DFT results

When the reaction SiCl2(g) + H* → SiHCl2* (insertion in a surface bond) at a surface Si atom on hydrogen-covered silicon (001)-2×1 surface with a single subsurface germanium atom immediately under the reacting site (surface cell area 2.36 nm²) is calculated with r²SCAN+rVV10, the ZPE correction to the activation barrier, relative to the adsorbed state is -0.02 eV, the ZPE correction to the transition state energy, referenced to the separated reactants is 0.00 eV, the ZPE(adsorbed state before reaction) − ZPE(separated reactants) is 0.01 eV and the zero-point energy correction to the reaction energy from the separated reactants to the product is 0.07 eV. When a free-standing 2.98 nm thick (0001) film of WC (space group P-6m2) (21 atomic layers, both faces W-terminated, 300 K, current along [11-20], by projection on atomic spheres) is calculated with DFT (r2SCAN), the relative contribution of atomic layer 1 from the top (tungsten) to the ballistic conductance is 16.8 %, the relative contribution of atomic layer 2 from the top (carbon) to the ballistic conductance is 1.9 %, the relative contribution of atomic layer 3 from the top (tungsten) to the ballistic conductance is 6.8 %, the relative contribution of atomic layer 4 from the top (carbon) to the ballistic conductance is 0.9 %, the relative contribution of atomic layer 5 from the top (tungsten) to the ballistic conductance is 5.9 % and the relative contribution of atomic layer 6 from the top (carbon) to the ballistic conductance is 0.8 %. We ran rev-vdW-DF2 on the reaction Ru(dmbd)(CO)3* → Ru(dmbd)(CO)2* + CO* on Ru(0001) precovered with 3.8 NH per nm² (1.59 nm² cell, dmbd: 2,3-dimethylbutadiene) (remark: this method missed its lab check on clean surfaces' barriers) and found that its intrinsic activation energy of the surface step, from the adsorbed reactant is 0.27 eV and its transition-state energy referenced to the vapor-phase reactant is -2.86 eV. We ran DFT (LDA) on polar orthorhombic ZrO2 (space group Pca2₁) (-3% biaxial strain relative to the polar phase's (111) plane, lowest-energy orientation for this phase) (remark: not checked against measurements) and found that its calculated electronic band gap is 3.95 eV. When a surface Zn atom (bonded to 3 O, and to Cl of the adsorbate; 1.7 Å below the adsorbate-free surface's top heavy atom) beside reacted BCl3 (split into BCl2 (on O and Zn) and Cl (on Ga)) on clean surface of InGaZnO4 in the amorphous phase (surface coverage 0.86 nm⁻²) is calculated with r²SCAN+rVV10 (remark: one small patch, and a learned potential made the glass; other products may be lower), the shortest Zn–O bond is 1.90 Å, the length of the longest zinc–oxygen bond is 1.98 Å and the substrate–adsorbate bond distance d(Zn–Cl) is 2.52 Å. When the etch step (*O)3SiCl + HF(g) + H2O(g) → (*O)2SiClF + *OH + H2O(g) (HF breaking the Si-O back bond, with H2O as the proton's relay) on hydroxylated α-cristobalite SiO2(101) (4.9 OH/nm², single silanols) (1.63 nm² supercell) is calculated with r²SCAN+rVV10, the lower limit for the imaginary reaction-coordinate frequency of the activated complex is 240 1/cm. When Mo(C6H6)2 adsorbed on bare α-MoO3(010) (coverage 0.77 per nm², reacted: split into MoC6H6 (on O) and C6H6 (unbound), 6 Mo-C bonds opened) is calculated with HSE06-D3//r²SCAN+rVV10 (remark: not checked against measurements; electrons probably enter the slab's conduction band, so it's sensitive to the cell and method; other products may be lower), the reactive adsorption energy E_ads vs. gas-phase adsorbate (more negative = stronger binding) is -2.08 eV. We ran DFT-PBEsol on polar Pca2₁ Hf0.5Zr0.5O2 with cation-site fractions of 6.25% Ca and 12.5% Nb (unstressed, one Hf13Zr13Nb4Ca2O64 SQS, uniform polarization inversion, SA-type oxygen displacement across the cation planes, Pbcm structure on the path) (remark: not checked against measurements) and found that its ferroelectric switching energy barrier is 135.4 meV per formula unit, its end-point energy difference of the switching path (final minus initial) at fixed dopant arrangement is 3.0 meV per formula unit and its half the switched polarization along c is 67.4 μC cm⁻². When a free-standing (110) film of 8 cation layers cut from monoclinic (P21/c) HfO2 (with 3 HF taken up on each face per 38 Å² cell) is calculated with r²SCAN+rVV10 (remark: not checked against measurements), the surface relaxation of the metal-layer spacing d_1,2 compared with the bulk crystal (first layer outermost, mean of both surfaces) is 4.2 %, the surface relaxation of the metal-layer spacing d_2,3 compared with the bulk crystal (first layer outermost, mean of both surfaces) is -2.2 %, the surface relaxation of the metal-layer spacing d_3,4 compared with the bulk crystal (first layer outermost, mean of both surfaces) is 2.4 % and the surface relaxation of the metal-layer spacing d_4,5 compared with the bulk crystal (first layer outermost, mean of both surfaces) is -1.1 %. When the gas-phase dissociative ionization e⁻ + BeCl2 → BeCl + Cl⁺ + 2 e⁻ is calculated with r²SCAN-D4//ωB97X-D3(BJ) (remark: not checked against measurements), the 0 K thermochemical threshold energy is 18.47 eV. When the gas-phase dissociative ionization e⁻ + TiHF2 → TiF2⁺ + H + 2 e⁻ is calculated with CCSD(T)//ωB97X-D3(BJ) (remark: not checked against measurements), the 0 K thermochemical threshold energy is 10.74 eV. When the aqueous cleavage of the Si-Si bond of Si(OSiH3)(SiH3)(OH)-SiH3 (a cluster model of silicon with oxygen) by water (associative reaction in pure water with 3 more waters included explicitly, alternative to the lowest route found) is calculated with ωB97M-V/C-PCM//B3LYP-D4 (remark: this method missed its lab check), the effective activation Gibbs energy at 25 °C (maximum rise above the lowest preceding minimum, reactants included) is 100.4 kJ/mol.